Computed values

According to r²SCAN, an In vacancy near the interface of Al2O3 on As-terminated In0.5Ga0.5As(001) (5.4 Å into the In0.5Ga0.5As from interface 2, the lower As-terminated (001) face of In0.5Ga0.5As against Al2O3, at a site bonded to 4 As) (remark: one site in one model; a metastable level in HSE06; the defect moves or rebonds away from this site; the same calculation in HSE06 missed its lab check) has a (+1/0) charge transition level above the VBM of In0.5Ga0.5As of 0.17 eV.